compound, space group, system, method, remark, result
niobium vanadium oxide (NbVO4), Cmmm, [001] axis strained uniaxially by +1.5%, WC, -, average DOS within approximately ±0.2 eV of the Fermi level 0.642 states/eV per atom; spin polarisation in the vicinity of the Fermi level 90.91 %; highest spin magnetic moment among all atomic sites 1.678 μ_B
W2MoO9, Cmmm, -, HSE06@PBE, -, theoretical direct band gap 2.613 eV
GeO4Si, Cmmm, "under uniaxial strain of +2.4% in the [001] direction, other dimensions fixed", PBEsol, without LO-TO splitting, highest phonon wavenumber at q = 0 (without LO–TO splitting) 846 cm^-1
hafnium titanium molybdenum nitride (HfTiMoN3), P3m1, "-4.5% biaxial strain in (11-20), no Poisson relaxation", PBEsol, -, theoretical E_gap 0.0 eV
PtPb4C4Sn, P3m1, -, PET-OMat-S (machine-learned potential), -, G_VRH 19.04 GPa; Hill-averaged Young's modulus 52.89 GPa; elastic constant C11 133.6 GPa; elastic constant C12 41.02 GPa; elastic constant C13 46.13 GPa; elastic constant C33 191.3 GPa
OSe2Y2, -, "isolated sheet, fixed Bi2OSe2 cell", PBEsol, -, theoretical direct band gap 0.473 eV
AsGaInSb, Pmm2, [010] axis strained uniaxially by -0.75%, BLYP, -, volume 32 Å³/atom
Al7As6Ga2P3, Cm, [100] axis strained uniaxially by -1.5%, LDA, -, electron effective mass 0.33 m_0
bismuth tungstate, Cmce, [001] axis strained uniaxially by -1%, PBEsol, doubtful, harmonic mean of the directional hole effective masses 1.805 m_0
rubidium tin lead iodide (Rb2SnPbI6), P4/mmm, -, PET-MAD-S 1.6 (machine-learned potential), -, volume 49 Å³/atom
NbTa3, Cmmm, on the lattice of NbW3, PBEsol, -, average DOS within approximately ±0.2 eV of the Fermi level 1.262 states/eV per atom; average Fermi velocity 4.998 10⁵ m/s
lithium fluoride (Li2F), P-3m1, [11-20] axis strained uniaxially by +0.8%, PBEsol, -, mean transverse normal strain -0.129 %